Computed values

formula & system & functional & remark & energy relative to the polar orthorhombic Pca2_1 phase [meV per formula unit] \\
\hline
nickel-doped ZrO2, antipolar orthorhombic phase (Pbca), 6.25% of cation sites doped, 3.12% of oxygen sites vacant as compensation & relaxed lattice parameters and positions (zero stress), one Zr30Ni2O62 SQS, no configurational averaging & HSE06 on r2SCAN+rVV10 geometries & not checked against measurements & -0.7 \\
HfO2 in the monoclinic P21/c phase with cation-site fractions of 12.5% La and 6.25% Ce and a compensating O-site vacancy fraction of 3.12% & relaxed lattice parameters and positions (zero stress), one Hf26La4Ce2O62 SQS, no configurational averaging & DFT (PBEsol) & not checked against measurements; the polar phase is strongly distorted & 26.6 \\
samarium-doped HfO2, antipolar orthorhombic phase (Pbca), 12.5% of cation sites doped, 3.12% of oxygen sites vacant as compensation & relaxed lattice parameters and positions (zero stress), one Hf28Sm4O62 SQS, no configurational averaging & r2SCAN meta-GGA & not checked against measurements & -2.2 \\
In/Ta co-doped tetragonal Hf0.5Zr0.5O2 (P42/nmc) with 3.12% In and 3.12% Ta on the cation sites & relaxed lattice parameters and positions (zero stress), one Hf15Zr15InTaO64 SQS, no configurational averaging & r2SCAN+rVV10 & this method missed its lab check & 53.9 \\